Simulation summary

- amorphous In-Zn-O with In:Zn = 2:1, In atom (bonded to 5 O; 3.76 Å from the defect) at an O vacancy holding two H (charge +2; as one H on metal and a hydroxyl; the missing O was bonded to 4 In; nearest metals In at 1.9 Å, In at 2.4 Å, In at 2.5 Å, In at 2.9 Å and Zn at 3.5 Å): HSE06 on r²SCAN geometries (remark: such values missed their lab check, which had only other elements; a learned potential made the glass) ¹¹⁵In quadrupole coupling C_Q (eQV_zz/h) 311 MHz
- a-InGaZnO (In:Ga:Zn = 2:3:1), In atom (bonded to 6 O at 2.09 to 2.32 Å), quenched structure 3, no defects: r2SCAN (remark: such values missed their lab check, which had only other elements; a learned potential made the glass) ¹¹⁵In quadrupole coupling C_Q (eQV_zz/h) 187 MHz, quadrupole asymmetry parameter η 0.19
- a-InGaZnO (In:Ga:Zn = 3:2:1), In atom (bonded to 5 O; 3.59 Å from the defect) at interstitial H (charge +1; as a hydroxyl; nearest metals In at 2.6 Å, In at 2.7 Å, In at 2.7 Å, Ga at 2.8 Å and In at 3.0 Å): LAK on r²SCAN geometries (remark: such values missed their lab check, which had only other elements; a learned potential made the glass) ¹¹⁵In quadrupole coupling C_Q (eQV_zz/h) -180 MHz
- amorphous In-Ga-Zn oxide (In:Ga:Zn = 5:1:6), In atom (bonded to 5 O; to 6 O without the defect; 3.47 Å from the defect) at interstitial H (charge +1; as a hydroxyl; nearest metals Ga at 2.4 Å, In at 2.6 Å, Zn at 2.9 Å, In at 3.1 Å and In at 3.2 Å): LAK on r²SCAN geometries (remark: such values missed their lab check, which had only other elements; a learned potential made the glass) ¹¹⁵In quadrupole coupling C_Q (eQV_zz/h) 185 MHz
- a-InGaZnO (In:Ga:Zn = 3:1:2), In atom (bonded to 5 O and 1 H; to 6 O without the defect; 1.90 Å from the defect) at an O vacancy with one H 3.6 Å away (charge -1; as H on metal; the missing O was bonded to 3 In and 1 Ga; the metals nearest to the vacant site are Zn at 1.5 Å, Ga at 1.6 Å, In at 2.5 Å, Zn at 2.8 Å and Zn at 3.5 Å): r2SCAN (remark: such values missed their lab check, which had only other elements; a learned potential made the glass; it may ionize in a larger cell; metals trap two of the electrons, and in HSE06 such forms are almost never as stable as charge +1) ¹¹⁵In quadrupole coupling C_Q (eQV_zz/h) 256 MHz, quadrupole asymmetry parameter η 0.74
- a-InGaZnO₄ obtained at a quenching rate of 3 K ps⁻¹, In atom (bonded to 5 O; 2.97 Å from the defect) at an O vacancy with one H 3.7 Å away (charge -1; as H on metal; the missing O was bonded to 1 In, 1 Ga and 2 Zn; the metals nearest to the vacant site are Ga at 1.2 Å, Ga at 1.7 Å, Ga at 2.8 Å, Zn at 3.0 Å and In at 3.3 Å): HSE06 on r²SCAN geometries (remark: such values missed their lab check, which had only other elements; a learned potential made the glass; it may ionize in a larger cell; metals trap two of the electrons, and in HSE06 such forms are almost never as stable as charge +1) ¹¹⁵In quadrupole coupling C_Q (eQV_zz/h) -142 MHz
- a-InGaZnO (In:Ga:Zn = 10:1:1), In atom (bonded to 5 O at 2.06 to 2.19 Å), quenched structure 6, no defects: r2SCAN (remark: such values missed their lab check, which had only other elements; a learned potential made the glass; the sign means little, as η is near 1) ¹¹⁵In quadrupole coupling C_Q (eQV_zz/h) 130 MHz, quadrupole asymmetry parameter η 0.97
- a-InGaZnO (In:Ga:Zn = 1:3:2), In atom (bonded to 6 O; 2.83 Å from the defect) at interstitial H (charge +1; as a hydroxyl; nearest metals Ga at 2.3 Å, Zn at 2.4 Å, Zn at 2.4 Å, Ga at 2.7 Å and Zn at 2.7 Å): LAK on r²SCAN geometries (remark: such values missed their lab check, which had only other elements; a learned potential made the glass) ¹¹⁵In quadrupole coupling C_Q (eQV_zz/h) -262 MHz
- amorphous In-Zn-O with In:Zn = 1:1, In atom (bonded to 5 O; 3.95 Å from the defect) at interstitial H (charge -1; as a hydroxyl; nearest metals Zn at 2.5 Å, In at 2.6 Å, In at 2.8 Å, Zn at 2.8 Å and In at 3.5 Å): HSE06 on r²SCAN geometries (remark: such values missed their lab check, which had only other elements; a learned potential made the glass; it may ionize in a larger cell; metals trap two of the electrons, and in HSE06 such forms are almost never as stable as charge +1; includes a lasting rearrangement of the glass) ¹¹⁵In quadrupole coupling C_Q (eQV_zz/h) 179 MHz
- amorphous In-Zn-O with In:Zn = 5:1, In atom (bonded to 5 O; to 4 O without the defect; 3.42 Å from the defect) at an O vacancy holding two H (charge 0; as two H on metals; the missing O was bonded to 3 In; nearest metals In at 1.8 Å, In at 2.3 Å, In at 2.4 Å, In at 3.1 Å and In at 3.3 Å): LAK on r²SCAN geometries (remark: such values missed their lab check, which had only other elements; a learned potential made the glass) ¹¹⁵In quadrupole coupling C_Q (eQV_zz/h) -246 MHz
- amorphous In-Ga-O with In:Ga = 1:1, In atom (bonded to 5 O; 3.50 Å from the defect) at an O vacancy with one H 2.1 Å away (charge -1; as H on metal; the missing O was bonded to 1 In and 2 Ga; the metals nearest to the vacant site are Ga at 1.4 Å, In at 1.7 Å, Ga at 2.5 Å, Ga at 3.4 Å and Ga at 3.4 Å): LAK on r²SCAN geometries (remark: such values missed their lab check, which had only other elements; a learned potential made the glass; the structure isn't a minimum in HSE06; metals trap two of the electrons, and in HSE06 such forms are almost never as stable as charge +1) ¹¹⁵In quadrupole coupling C_Q (eQV_zz/h) 119 MHz
- amorphous In-Zn oxide (In:Zn = 1:2), In atom (bonded to 5 O; to 6 O without the defect; 2.61 Å from the defect) at an O vacancy (charge 0; the missing O was bonded to 2 In and 2 Zn; nearest metals Zn at 2.1 Å, Zn at 2.2 Å, In at 2.3 Å, In at 2.6 Å and Zn at 3.3 Å): LAK on r²SCAN geometries (remark: such values missed their lab check, which had only other elements; a learned potential made the glass) ¹¹⁵In quadrupole coupling C_Q (eQV_zz/h) 217 MHz
- a-InGaZnO (In:Ga:Zn = 1:1:2), In atom (bonded to 5 O; 3.76 Å from the defect) at an O vacancy (charge +2; the missing O was bonded to 1 In, 1 Ga and 1 Zn; nearest metals In at 2.2 Å, Ga at 2.3 Å, Zn at 2.4 Å, Zn at 3.2 Å and Zn at 3.3 Å): LAK on r²SCAN geometries (remark: such values missed their lab check, which had only other elements; a learned potential made the glass) ¹¹⁵In quadrupole coupling C_Q (eQV_zz/h) 188 MHz
- amorphous In-Ga-O with In:Ga = 2:1, In atom (neighbours O at 2.09, 2.14, 2.14, 2.19, 2.30 and 2.49 Å; nearest metal Ga at 3.25 Å; 2.03 Å from the defect) at an O vacancy (charge +2; the missing O was bonded to 2 In and 1 Ga; nearest metals In at 2.0 Å, In at 2.1 Å, Ga at 2.4 Å, In at 2.9 Å and Ga at 3.4 Å): r2SCAN (remark: such values missed their lab check, which had only other elements; a learned potential made the glass; includes a lasting rearrangement of the glass) ¹¹⁵In quadrupole coupling C_Q (eQV_zz/h) -237 MHz, quadrupole asymmetry parameter η 0.73
- amorphous In-Ga-Zn oxide (In:Ga:Zn = 1:3:6), In atom (with a share of the trapped electrons; neighbours O at 2.15, 2.25, 2.27 and 2.55 Å; nearest metal Zn at 2.73 Å; 1.64 Å from the defect) at an O vacancy with one H 3.6 Å away (charge -1; as H on metal; the missing O was bonded to 4 Zn; the metals nearest to the vacant site are Zn at 1.6 Å, In at 1.6 Å, Zn at 1.9 Å, Zn at 3.3 Å and Zn at 3.5 Å): r2SCAN (remark: such values missed their lab check, which had only other elements; a learned potential made the glass; metals trap two of the electrons, and in HSE06 such forms are almost never as stable as charge +1) ¹¹⁵In quadrupole coupling C_Q (eQV_zz/h) -300 MHz, quadrupole asymmetry parameter η 0.23
- glassy In₂O₃, In atom (bonded to 5 O; 3.13 Å from the defect) at an O vacancy holding one H (charge -1; as H on metal; the missing O was bonded to 4 In; nearest metals In at 1.9 Å, In at 2.2 Å, In at 2.4 Å, In at 2.4 Å and In at 3.4 Å): LAK on r²SCAN geometries (remark: such values missed their lab check, which had only other elements; a learned potential made the glass; it may ionize in a larger cell; metals trap two of the electrons, and in HSE06 such forms are almost never as stable as charge +1; includes a lasting rearrangement of the glass) ¹¹⁵In quadrupole coupling C_Q (eQV_zz/h) 246 MHz
- a-InGaZnO (In:Ga:Zn = 3:1:1), In atom (with a share of the trapped electrons; neighbours O at 2.12, 2.16, 2.18 and 2.44 Å; nearest metal Ga at 2.70 Å; 1.44 Å from the defect) at an O vacancy with one H 2.9 Å away (charge -1; as H on metal; the missing O was bonded to 2 In, 1 Ga and 1 Zn; the metals nearest to the vacant site are In at 1.4 Å, Ga at 1.7 Å, In at 2.5 Å, Zn at 2.5 Å and In at 3.6 Å): HSE06 on r²SCAN geometries (remark: such values missed their lab check, which had only other elements; a learned potential made the glass; metals trap two of the electrons, and in HSE06 such forms are almost never as stable as charge +1) ¹¹⁵In quadrupole coupling C_Q (eQV_zz/h) -226 MHz, quadrupole asymmetry parameter η 0.56
- amorphous In-Ga oxide (In:Ga = 1:2), In atom (bonded to 6 O; to 5 O without the defect; 2.66 Å from the defect) at interstitial H (charge +1; as a hydroxyl; nearest metals In at 2.5 Å, In at 2.5 Å, In at 2.7 Å, Ga at 2.7 Å and Ga at 2.7 Å): LAK on r²SCAN geometries (remark: such values missed their lab check, which had only other elements; a learned potential made the glass) ¹¹⁵In quadrupole coupling C_Q (eQV_zz/h) 298 MHz
- a-InGaZnO (In:Ga:Zn = 2:1:2), In atom (bonded to 6 O; 2.65 Å from the defect) at interstitial H (charge +1; as a hydroxyl; nearest metals Zn at 2.5 Å, Zn at 2.5 Å, Ga at 2.5 Å, In at 2.7 Å and In at 3.2 Å): HSE06 on r²SCAN geometries (remark: such values missed their lab check, which had only other elements; a learned potential made the glass) ¹¹⁵In quadrupole coupling C_Q (eQV_zz/h) -134 MHz
- amorphous In-Ga oxide (In:Ga = 1:5), In atom (bonded to 5 O and 1 H; to 5 O without the defect; 2.17 Å from the defect) at an O vacancy with one H 3.0 Å away (charge -1; as H on metal; the missing O was bonded to 3 Ga; the metals nearest to the vacant site are Ga at 1.4 Å, Ga at 1.7 Å, Ga at 2.2 Å, Ga at 3.5 Å and Ga at 3.5 Å): HSE06 on r²SCAN geometries (remark: such values missed their lab check, which had only other elements; a learned potential made the glass; metals trap two of the electrons, and in HSE06 such forms are almost never as stable as charge +1; includes a lasting rearrangement of the glass) ¹¹⁵In quadrupole coupling C_Q (eQV_zz/h) 232 MHz
- amorphous In-Ga-O with In:Ga = 3:1, In atom (bonded to 6 O at 2.09 to 2.33 Å), quenched structure 7, no defects: HSE06 on r²SCAN geometries (remark: such values missed their lab check, which had only other elements; a learned potential made the glass; the sign means little, as η is near 1) ¹¹⁵In quadrupole coupling C_Q (eQV_zz/h) 195 MHz
- a-InGaZnO (In:Ga:Zn = 4:1:1), In atom (bonded to 6 O; 3.68 Å from the defect) at interstitial H (charge -1; as a hydroxyl; nearest metals In at 2.6 Å, In at 2.7 Å, In at 2.7 Å, In at 3.0 Å and In at 3.1 Å): r2SCAN (remark: such values missed their lab check, which had only other elements; a learned potential made the glass; it may ionize in a larger cell; metals trap two of the electrons, and in HSE06 such forms are almost never as stable as charge +1) ¹¹⁵In quadrupole coupling C_Q (eQV_zz/h) -75 MHz, quadrupole asymmetry parameter η 0.89
- amorphous In-Ga-Zn oxide (In:Ga:Zn = 1:1:4), In atom (with a share of the trapped electrons; neighbours O at 2.05, 2.13, 2.18 and 2.19 Å; nearest metal Zn at 2.84 Å; 6.68 Å from the defect) at interstitial H (charge -1; as a hydroxyl; nearest metals Zn at 2.5 Å, Zn at 2.5 Å, Zn at 2.5 Å, Zn at 2.8 Å and Ga at 3.2 Å): HSE06 on r²SCAN geometries (remark: such values missed their lab check, which had only other elements; a learned potential made the glass; it may ionize in a larger cell; metals trap two of the electrons, and in HSE06 such forms are almost never as stable as charge +1) ¹¹⁵In quadrupole coupling C_Q (eQV_zz/h) 198 MHz, quadrupole asymmetry parameter η 0.29
- amorphous In-Zn-O with In:Zn = 1:3, In atom (bonded to 5 O; 3.64 Å from the defect) at an O vacancy holding two H (charge +2; as one H on metal and a hydroxyl; the missing O was bonded to 3 In and 1 Zn; nearest metals Zn at 1.7 Å, In at 2.0 Å, In at 2.6 Å, In at 3.0 Å and In at 3.6 Å): LAK on r²SCAN geometries (remark: such values missed their lab check, which had only other elements; a learned potential made the glass) ¹¹⁵In quadrupole coupling C_Q (eQV_zz/h) 259 MHz